Calculated properties

[PET-OMAD-S (machine-learned potential)] ordered ZnS0.5Se0.5 in R3m, neutral missing selenium atom (VSe), 28-atom cell, μi = μi(pure element): E_f = 3.1 eV
[SevenNet-l3i5 (machine-learned potential)] CHfNNb in P4/mmm, neutral missing hafnium atom (VHf), biaxial ε∥ = +1.5%, (001) plane in the ordered lattice's basis, cell size 32 atoms, μi at pure-element values: E_f = 4.2 eV
[RPBE] ordered Sc0.5In0.5N in R-3m, neutral missing nitrogen atom (VN), 28-atom cell, μi = μi(pure element) (remark: doubtful: it includes the strain energy of another functional's geometry): E_f = 2.8 eV
[PET-OMAD-S (machine-learned potential)] GeSi3C3Sn in P3m1, neutral Si vacancy (site 3 of 3), 32-atom cell, from the pure elements: E_f = 5.1 eV